1. cubic InNbO3 (space group Fd-3m, cubic), (211) facet: r²SCAN γ_surf 0.72 J m-2
2. spinel CdMn2O4: r²SCAN bulk modulus B0 130 GPa
3. Pr7P5Te (space group Cmcm): r²SCAN (remark: 4f moments left out; the magnetic order is undecided) magnetic moment 0.05 Bohr magnetons per atom
4. Y3Sb2Te (space group I4/mmm), face: (1 1 0): r²SCAN γ_(110) for the most stable termination 0.54 J m-2, work function Φ of the (110) surface (lowest-energy termination) 3.29 eV
5. tetragonal Sr2Sc2Ge2O (space group I4/mmm, tetragonal): r²SCAN modulus of elasticity in shear 49 GPa, Young's modulus of elasticity 115 GPa
6. monoclinic K3GdBr6 (space group C2, monoclinic), (10-1) facet: r²SCAN+rVV10 CO adsorption energy E_ads from the exchange-correlation functional used in this trial -0.55 eV, CO bond length after adsorption 1.123 Å
7. tetragonal Al2SnTe (space group P-4m2, tetragonal): HSE theoretical band-gap energy 0.98 eV
8. tetragonal TbBi2O4Br (space group P4/mmm, tetragonal): r²SCAN (remark: 4f moments left out) magnetic moment 0.00 Bohr magnetons per atom
9. GdCuZn2 (space group Cmcm): r²SCAN+rVV10 modulus of elasticity in shear 34 GPa, Young's modulus of elasticity 90 GPa
10. hexagonal V18Ga6C12O (space group P-62m, hexagonal), no spin: r²SCAN mass density 6.23 g/cm3, cohesive energy of the solid 5.85 eV atom⁻¹, total DOS at the Fermi energy 0.568 per eV per atom
11. MgCd3Te4 (space group P-43m), Na on Cd's site: r²SCAN+rVV10, against HSE06's band edges deepest defect level measured from the nearest band edge 0.28 eV, acceptor ionization energy ΔEA from the valence band edge 0.28 eV, classical capture barrier 1.86 eV, E_peak of the acceptor emission 1.44 eV
12. orthorhombic ordered TbGe0.25Si0.75 (space group Pmm2, orthorhombic): r²SCAN mass density 7.45 g/cm3, signed distance to the hull of all other phases (positive above) 6 meV atom⁻¹, total DOS at the Fermi energy 0.48 per eV per atom
13. ZrWTc2 (space group Fm-3m), (100) surface: r²SCAN vacuum work function 3.52 eV
14. NaTbSe2 (space group R-3m): HSE (remark: 4f levels left out) theoretical smallest valence-to-conduction band separation at the same k-point 3.62 eV, theoretical band gap including spin-orbit coupling 2.47 eV
15. cubic CaAu5 (space group F-43m, cubic): r²SCAN theoretical band-gap energy 0.00 eV; vs experiment: band gap 0 eV (AuBe5 type, a metal, no gap)
16. rhombohedral K5CuSb2 (space group R-3m, rhombohedral): r²SCAN+rVV10 heat of formation -0.48 eV atom⁻¹
17. DyCuOSe (space group P4/nmm): r²SCAN heat of formation -2.21 eV atom⁻¹
18. NiRhAs (space group P4/nmm): r²SCAN mass density 10.01 g/cm3, signed distance to the hull of all other phases (positive above) -40 meV atom⁻¹, cohesive energy of the solid 4.75 eV atom⁻¹, total DOS at the Fermi energy 0.14 per eV per atom; vs experiment: density 10.09 g/cm³ (zaccariniite)
19. tetragonal Ca2CoRu3B4 (space group P-4m2, tetragonal): r²SCAN heat of formation -0.38 eV atom⁻¹
20. orthorhombic MgCoAl4 (space group Pmma, orthorhombic): r²SCAN modulus of elasticity in shear 59 GPa, Young's modulus of elasticity 147 GPa
21. monoclinic SmIO5 (space group C2/c, monoclinic): r²SCAN+rVV10 heat of formation -1.65 eV atom⁻¹
22. monoclinic CdZn2Se3 (space group Cc, monoclinic): DD-RSH-CAM with spin-orbit coupling theoretical DD-RSH-CAM Eg(min. direct) − Eg(fundamental) 0.00 eV
23. monoclinic Na2Sn3I8 (space group C2/m, monoclinic): HSE theoretical smallest valence-to-conduction band separation at the same k-point 2.81 eV
24. BaMg2Pt (space group Cmcm): r²SCAN heat of formation -0.62 eV atom⁻¹
25. TbPt2Al (space group Pnma): r²SCAN heat of formation -1.24 eV atom⁻¹
26. tetragonal LaFeSi (space group P4/nmm, tetragonal): r²SCAN bulk modulus B0 63 GPa
27. Nb3AlC2 (space group P63/mmc), (10-12) surface: r²SCAN vacuum work function 3.54 eV
28. orthorhombic Mg3Ni2Si2 (space group Pbcm, orthorhombic): r²SCAN modulus of elasticity in shear 52 GPa, Young's modulus of elasticity 131 GPa
29. orthorhombic NaTlS3 (space group Cmc21, orthorhombic): r²SCAN+rVV10 smallest principal effective mass of holes 0.77 mₑ, largest principal effective mass of holes 2.56 mₑ, abs(Ev↑ − Ev↓) 0.00 eV, separation ΔE between the top valence band and the next lower band at the hole band edge 0.33 eV
30. tetragonal TiTaCu (space group P4/nmm, tetragonal), (110) facet: r²SCAN vacuum work function 4.61 eV
31. epsilon-Bi2O3 (space group Pccn): r²SCAN modulus of elasticity in shear 25 GPa, Young's modulus of elasticity 59 GPa; vs experiment: Bi2O3 (β (tetragonal)): Young's modulus 90 GPa (490 nm film on fused quartz, (021) oriented, nanoindentation)
32. wurtzite MgSe (space group P63mc), atoms: as cut: DD-RSH-CAM theoretical band gap energy Eg from DD-RSH-CAM 4.75 eV; vs experiment: MgSe (zincblende, F-43m): band gap 4.0 eV